First-principles data

HSE06 hybrid DFT run on orthorhombic As3Ba3NbO [Pnma] finished: high-frequency relative permittivity = 6.77, refractive index = 2.60, optical anisotropy Δn = 0.358, reflectivity below the band gap = 0.198, electronic dipole polarizability = 39.8 Å³ per formula unit
r2SCAN meta-GGA run on orthorhombic titanium oxysulfate [Pnma] (remark: has imaginary modes) finished: high-frequency relative permittivity = 3.70, refractive index = 1.92, optical anisotropy Δn = 0.164, reflectivity below the band gap = 0.100, electronic dipole polarizability = 10.9 Å³ per formula unit, wavenumber of the highest-lying longitudinal polar phonon = 1283 1/cm
HSE06 hybrid DFT run on orthorhombic CdSb2 [Pna21] finished: high-frequency relative permittivity = 11.0, refractive index = 3.32, optical anisotropy Δn = 0.147, reflectivity below the band gap = 0.288, electronic dipole polarizability = 19.5 Å³ per formula unit
HSE06 hybrid DFT run on monoclinic Ga4Se7Sn [Pc] finished: high-frequency relative permittivity = 6.55, refractive index = 2.56, optical anisotropy Δn = 0.111, reflectivity below the band gap = 0.192, electronic dipole polarizability = 49.1 Å³ per formula unit